Calculated properties

We ran r2SCAN with HSE06 band edges + a polaron self-interaction correction on B on the Si site (B_Si) in α-quartz silicon(IV) oxide (space group P3₂21) (remark: such peaks were too low in GaN; this method missed its lab check on levels) and found that its peak photon energy emitted if electron capture by the 0 charge state is radiative is 3.37 eV.
When gaseous Co(NH2)(chd) (name: amido(1,3-cyclohexadiene)cobalt) is calculated with B2GP-PLYP-D3(BJ)//ωB97X-D3(BJ) (remark: a ground state's spin is unsure; spin-contaminated), the singlet energy relative to the triplet (without ZPE) is -0.81 eV.
We ran DFT-r2SCAN on polar orthorhombic (Pca21) Hf0.5Zr0.5O2 with Sr on 6.25% of the cation sites and compensating vacancies on 3.12% of the O sites ((001) film at -2% biaxial strain, one quasi-random Hf15Zr15Sr2O62 cell) (remark: not checked against measurements) and found that its a-axis length is 5.184 Å, its unit-cell dimension along the b axis is 4.957 Å and its unit-cell parameter c is 5.197 Å.
When the aqueous cleavage of the Si-H bond of Si(BH3⁻)(SiH3)(OH)-H (a cluster model of silicon with boron) by HF (3 further explicit waters, etchant at 1 mol/L, associative path) is calculated with LC-ωPBE-D3(BJ)/SMD//B3LYP-D4 (remark: this method missed its lab check), the Δ‡G at 25 °C (greatest increase from the reactants or any preceding local minimum) is 110.9 kJ/mol and the common logarithm of the transition-state theory (TST) rate per bond per second in 1 molar etchant at 25 °C is -6.6.
We ran binary-encounter-Bethe (BEB) theory on Hartree-Fock orbitals with an ωB97M-V threshold on gaseous Se(CF3)Cl (name: chloro(trifluoromethyl)selenium) (remark: not checked against measurements) and found that its total electron ionization (EI) cross-section maximum is 10.3 Å² and its electron energy at the ionization cross section maximum is 88 eV.
When the surface reaction CHCCHCC_ads → CCHCC_ads + CH_ads over Ru(0001) is calculated with harmonic transition-state theory on rev-vdW-DF2 (remark: this method missed its lab check on barriers), the log10(kf/s⁻¹) at 200 °C is 0.9, the log10(kf/s⁻¹) at 300 °C is 3.1, the log10(kf/s⁻¹) at 400 °C is 4.7 and the lg(k_rev/s⁻¹) at 300 °C, site-normalised, unit coverages is 3.0.
When the product complex of the gas-phase ligand exchange Ir(acac)(cod) + BH3 → IrH(cod) + BH2OC(CH3)(CHC(CH3)(O)) (singlet; acac: acetylacetonate, cod: 1,5-cyclooctadiene) is calculated with ωB97X-D3(BJ), the B-O bond distance (bond that forms during the reaction) is 1.42 Å and the B-O MBO (bond formed on reaction) is 1.98.
We ran harmonic transition-state theory on optB88-vdW//rev-vdW-DF2 on Mo(HF)NF₂_ads → MoNF₂_ads + HF_ads on Mo₂N(001) (β phase, Mo/N surface termination) (remark: the same calculation in rev-vdW-DF2 missed its lab check on barriers; a lower minimum than the products' lies just after the saddle) and found that its lg(k_rev/s⁻¹) at 300 °C, site-normalised, unit coverages is 10.9.
We ran LAK on r2SCAN geometries on a Ga atom (neighbours O at 1.84, 1.85 and 1.89 Å; nearest metal Zn at 3.12 Å; 1.8 Å from the defect) with the most spin in its sphere at an O vacancy (charge +1; the missing O was bonded to 2 In, 1 Ga and 1 Zn; nearest metals Ga at 1.8 Å, Zn at 1.9 Å, In at 2.7 Å, In at 2.8 Å and Zn at 3.3 Å) in amorphous mixed oxide of indium, gallium and zinc in the atomic proportions 2:1:2 (remark: not checked against measurements; a learned potential made the glass; the isotropic part lacks core polarization; this form is never the stable one in HSE06) and found that its isotropic average Tr(A)/3 of the ⁶⁹Ga hyperfine tensor is 907 MHz, its principal hyperfine parameter Aii(⁶⁹Ga), smallest by absolute value is 856 MHz, its intermediate-magnitude ⁶⁹Ga A-tensor principal component is 857 MHz and its principal ⁶⁹Ga hyperfine coupling constant of largest magnitude is 1006 MHz.
We ran PBEsol ΔSCF on r2SCAN+rVV10 geometries on an F atom (in F5Mo; bonded to Mo; one of 3 alike) of reacted MoF6 (split into F5MoO (with O from the slab, on Ti) and F (on Ti)) on hydroxylated anatase TiO2(001), with 4.7 terminal OH per nm² (coverage 0.78 per nm²) (remark: its lab check passed, but had no case like this; the real surface's full reconstruction is left out; other products may be lower; less sure, as electrons probably drifted into a level that the hole pulls down) and found that its F 1s binding energy (referenced to the vacuum level of the adsorbate-free surface, calibrated to one measured line) is 691.39 eV.
When the 180° wall between polar domains on the (101̄0) plane of wurtzite Al₀.₇₄₁Ca₀.₁₃₀Si₀.₁₃₀N (inversion domain boundary of zigzag IDB* type, one randomly generated alloy arrangement with 216 sites) is calculated with r2SCAN on r2SCAN+rVV10 geometries (remark: not checked against measurements), the σDW is 155 mJ/m² and the average activation energy per unit wall area for moving a flat domain wall by one step is 597 mJ/m².
When the gas-phase reaction SiH3(NEt2) + HF → SiH3F + HNEt2 is calculated with transition-state theory on ωB97M-V//PBE0-D3(BJ) (remark: not checked against measurements; the barrier from the reactants' complex may be much higher), the decadic logarithm of the rate per molecule (s⁻¹) at T = 200 °C with 100 Pa of the co-reactant is 1.2, the decadic logarithm of the rate per molecule (s⁻¹) at T = 300 °C with 100 Pa of the co-reactant is 1.4 and the decadic logarithm of the rate per molecule (s⁻¹) at T = 400 °C with 100 Pa of the co-reactant is 1.5.